crystal  symmetry  system  theory  remark  result
CaCu4In  #216  averaged over orientations, single crystal with fully diffuse surfaces  PBEsol + a Boltzmann size-effect model  not checked against measurements; its bulk resistivity comes from a calculation that missed its lab check  thin-film resistivity at 295 K and 5 nm thickness 25.1 μΩ·cm; thin-film resistivity at 295 K and 10 nm thickness 19.3 μΩ·cm; thin-film resistivity at 295 K and 20 nm thickness 16.2 μΩ·cm; thin-film resistivity at 295 K and 50 nm thickness 14.4 μΩ·cm
amorphous InGaZnO4 of low density (5.24 g/cm³)  -  Ga atom (bonded to 4 O at 1.81 to 1.88 Å), defect-free, quenched sample 2  r2SCAN with semicore states  such values missed their lab check; a learned potential made the glass  ⁷¹Ga NMR quadrupolar coupling parameter C_Q 14.7 MHz
Al(111)/w-Al0.67Sc0.33N(0001)/Al(111) capacitor in short circuit  -  16 cation planes thick, ordered alloy with zigzag chains of the rarer cation, fcc Al strained to fit the film, abrupt single-domain model, at the interface that the polarization points away from  r2SCAN+rVV10  not checked against measurements; an electrode reconstructed  film–electrode spacing, measured from the outermost cations to the first electrode plane 2.58 angstrom; buckling of the first electrode layer 0.88 angstrom; Bader charge summed over the near half of the electrode, per interface area 5.67 e/nm²; mean Bader charge q_Bader of the film's outermost N -2.29 e; maximum protrusion of film nitrogen beyond the film's outermost cations 0.57 angstrom
the reaction Ru(EtCp)2* + H* → Ru(EtCp)* + EtCpH* on Ru(10-15)  -  EtCpH: 1-ethylcyclopentadiene  rev-vdW-DF2  this method missed its lab check; the saddle is only one stage's, and another may be higher; DFT didn't follow the whole path  barrier height from the separately adsorbed reactants 1.12 eV